{"compound": "cubic Fe13Pt3", "space_group": "Pm-3m, no. 221", "method": "r²SCAN", "bulk modulus [GPa]": 193}
{"compound": "monoclinic Ca4Al2Si2O11", "space_group": "C2, no. 5", "method": "r²SCAN+rVV10", "bulk modulus [GPa]": 158}